According to r2SCAN+rVV10, AuSr₂Sb₂ (C2/m) has a Re ε_r at 633 nm wavelength of 12 and an imaginary part of the dielectric function at 633 nm of 13.
At the r2SCAN+rVV10 level, PtLa₂S (R3̄m) shows a Re ε_r at 633 nm wavelength of 0.14 and an imaginary part of the dielectric function at 633 nm of 3.3.
At the r²SCAN level, PtNi₄Nb (F4̄3m) shows a Re ε_r at 633 nm wavelength of -3.1 and an imaginary part of the dielectric function at 633 nm of 33.
At the r²SCAN level, AgCu₃ (Pmmm) shows a Re ε_r at 633 nm wavelength of -11 and an imaginary part of the dielectric function at 633 nm of 6.3.
According to r²SCAN, AlGa₄Mg₂Ba (R3̄m) has a Re ε_r at 633 nm wavelength of -14 and an imaginary part of the dielectric function at 633 nm of 24.
According to r²SCAN, MnPd4Au4 (I4/mmm) has a Re ε_r at 633 nm wavelength of -5.1 and an imaginary part of the dielectric function at 633 nm of 17.
At the r2SCAN+rVV10 level, La₅Sb₂NSe (P4/mmm) shows a Re ε_r at 633 nm wavelength of 4.2 and an imaginary part of the dielectric function at 633 nm of 5.7.
At the r²SCAN level, SnAu₃Y₄ (Pmm2) shows a Re ε_r at 633 nm wavelength of -3.0 and an imaginary part of the dielectric function at 633 nm of 12.